Computed values

According to ωB97M-V//ωB97X-D3(BJ), the gas-phase dissociative ionization e⁻ + La(vinyl)3 → La(vinyl)2 + C2H3⁺ + 2 e⁻ (remark: not checked against measurements) has a 0 K thermochemical limit for the reaction of 11.91 eV.